Simulation summary

PBE predicts that a beta-Sn3N4(0001) slab [P6_3/m] (5.2 Å film) has a surface energy per unit area of 1.54 J/m2.
PBEsol gives a TiTaO4(110) slab [I4_1md] (4.7 Å film) a surface energy per unit area of 1.18 J/m2.
EAM (force field) predicts that the (010) surface of W2Mo [Cmmm] (4.8 Å film) has a surface energy per unit area of 2.68 J/m2.
r²SCAN+rVV10 predicts that a Ta3Mo2(010) slab [Fmmm] (9.2 Å film) (remark: doubtful: it includes the strain energy of another functional's geometry) has a surface energy per unit area of 2.95 J/m2.
SCAN predicts that the (100) surface of alpha-cristobalite-like CO2 [P41212] (8.1 Å film) (remark: doubtful: it includes the strain energy of another functional's geometry) has a surface energy per unit area of 0.30 J/m2.
SevenNet-0 (machine-learned potential) gives a NbW2(100) slab [Fmmm] (4.8 Å film) a surface energy per unit area of 3.57 J/m2.
PET-OMat-S (machine-learned potential) predicts that a PtS-type PtO(101) slab (5.3 Å film) has a surface energy per unit area of 0.68 J/m2.
PBE gives the (001) surface of rock-salt ZnO [Fm-3m] (10.7 Å film) (remark: doubtful: it includes the strain energy of another functional's geometry) a surface energy per unit area of 0.52 J/m2.
PBEsol predicts that the (110) surface of CuSn4 [Ccce] (11.1 Å film) has a surface energy per unit area of 0.57 J/m2.
PBE predicts that the (100) surface of Cr3Fe2 [C2/m] (17.1 Å film) (remark: doubtful: it includes the strain energy of another functional's geometry) has a surface energy per unit area of 3.43 J/m2.
r2SCAN predicts that a cubic Mg2Sn(111) slab (7.8 Å film) has a surface energy per unit area of 0.51 J/m2.
PBE gives a Hf2ZrC3(10-10) slab [P-3m1] (8.6 Å film) a surface energy per unit area of 3.86 J/m2.
PBEsol predicts that the (110) surface of CsCl-type LiAg [Pm-3m] (8.9 Å film) (remark: doubtful: it includes the strain energy of another functional's geometry) has a surface energy per unit area of 0.74 J/m2.
optB88-vdW gives a RuCoSi2(100) slab [P2_1] (9.1 Å film) (remark: doubtful: it includes the strain energy of another functional's geometry) a surface energy per unit area of 2.44 J/m2.
MEAM (force field) predicts that a MoPt(100) slab [Pmma] (11.2 Å film) has a surface energy per unit area of 2.29 J/m2.
PET-MAD-S 1.6 (machine-learned potential) predicts that a Cu2ZrP2(0001) slab [P-3m1] (6.1 Å film) has a surface energy per unit area of 0.86 J/m2.
r²SCAN+D3(BJ)-ATM gives the (001) surface of anhydrite (CaSO4) [Cmcm] (10.5 Å film) a surface energy per unit area of 0.53 J/m2.
PET-OMat-S (machine-learned potential) predicts that an YInN2(110) slab [P4/mmm] (4.8 Å film) has a surface energy per unit area of 0.73 J/m2.
PBEsol predicts that a Ca3H2I4(100) slab [I4/mmm] (13.4 Å film) has a surface energy per unit area of 0.16 J/m2.
PBE predicts that a TiO2(001) slab [Pnma] (4.5 Å film) (remark: doubtful: it includes the strain energy of another functional's geometry) has a surface energy per unit area of 0.65 J/m2. In the lab, TiO2 (rutile, P42/mnm) shows a mean surface energy of 2.2 J/m² (surface enthalpy).
PET-OMat-S (machine-learned potential) gives a ZrTiGe2(11-20) slab [P-6m2] (4.0 Å film) a surface energy per unit area of 1.60 J/m2.
PBE gives a HfZrNi2Sn2(11-20) slab [R3m] (6.4 Å film) (remark: doubtful: it includes the strain energy of another functional's geometry) a surface energy per unit area of 2.03 J/m2.
PBEsol gives a Ta3CN2(010) slab [Amm2] (18.3 Å film) a surface energy per unit area of 3.48 J/m2.
PBEsol gives the (010) surface of CdZnO2 [Pmc21] (12.0 Å film) a surface energy per unit area of 0.86 J/m2.